Computed values

Ta-Nb-Mo-Co compound TaNb$_{2}$MoCo$_{12}$ in I4mm, Mo$_{Nb}^{×}$ defect (site 1 of 2), 32-atom cell, from the pure elements / SOGGA (remark: doubtful: it includes the strain energy of another functional's geometry) / ΔE$_{f}$: 0.67 eV
Au4Al3 in I4/mmm, neutral C interstitial, 35-atom cell, from the pure elements / PET-MAD-S 1.6 (machine-learned potential) / ΔE$_{f}$: 1.49 eV
ScCo2C in P6222, neutral Co vacancy, 36-atom cell, from the pure elements / r2SCAN meta-GGA / ΔE$_{f}$: 0.95 eV
tantalum cobalt silicide (Ta$_{4}$CoSi) in I422, V$_{Ta}^{×}$ defect, 24-atom cell, from the pure elements / optB86b-vdW (remark: doubtful: it includes the strain energy of another functional's geometry) / ΔE$_{f}$: 3.82 eV
Sr-Au-Zn-Ga compound Sr$_{2}$Au$_{3}$ZnGa$_{4}$ in P-4m2, Au$_{Zn}^{×}$ defect, 40-atom cell, from the pure elements / r2SCAN meta-GGA / ΔE$_{f}$: -0.54 eV
Mn-Co compound Mn$_{5}$Co$_{3}$ in Cmmm, Mn$_{Co}^{×}$ defect (next to 2 Co and 10 Mn), 32-atom cell, Mn-rich / r2SCAN meta-GGA (remark: doubtful: it includes the strain energy of another functional's geometry) / ΔE$_{f}$: 0.67 eV
ordered Ge$_{0.5}$Si$_{3.5}$C in R3m, V$_{Si}^{×}$ defect (site 2 of 7), 30-atom cell, from the pure elements / r2SCAN meta-GGA / ΔE$_{f}$: 2.10 eV
Ca2AsI in R-3m, neutral Ca vacancy, 28-atom cell, from the pure elements / HSE06 hybrid DFT (remark: doubtful: it includes the strain energy of another functional's geometry) / ΔE$_{f}$: 4.69 eV
Ca-Zn compound CaZn in Cmcm, C$_{i}^{×}$ defect, 24-atom cell, Zn-rich / GGA-PBEsol / ΔE$_{f}$: 1.23 eV
Ba-Sr-Pt compound Ba$_{8}$SrPt$_{4}$ in P-1, V$_{Ba}^{×}$ defect (site 1 of 4), 26-atom cell, from the pure elements / GGA-PBEsol / ΔE$_{f}$: 2.60 eV
Pd-Ag-Sn compound Pd$_{15}$AgSn$_{4}$ in P4/mmm, V$_{Pd}^{×}$ defect (site 4 of 6), 40-atom cell, from the pure elements / r2SCAN+SOC (remark: doubtful: it includes the strain energy of another functional's geometry) / ΔE$_{f}$: 1.25 eV
InGaAsSb in P1, As$_{In}^{×}$ defect (site 2 of 2), 32-atom cell, from the pure elements / HSE06 hybrid DFT (remark: doubtful: it includes the strain energy of another functional's geometry) / ΔE$_{f}$: 1.44 eV
HfZrAsP in R3m, P$_{i}^{×}$ defect, 28-atom cell, from the pure elements / GGA-PBEsol / ΔE$_{f}$: 2.79 eV
La2AuAl6Ge4 in R-3m, neutral Au vacancy, 52-atom cell, from the pure elements / r2SCAN meta-GGA / ΔE$_{f}$: 3.22 eV
Ag-Al compound Ag$_{5}$Al$_{7}$ in Pm, C$_{i}^{×}$ defect, 24-atom cell, Al-rich / PBEsol+D3(BJ) (remark: doubtful: it includes the strain energy of another functional's geometry) / ΔE$_{f}$: 1.26 eV
GaAl$_{2}$P$_{2}$As in Cm, Cu$_{i}^{×}$ defect, 36-atom cell, from the pure elements / SevenNet-l3i5 (machine-learned potential) / ΔE$_{f}$: 0.92 eV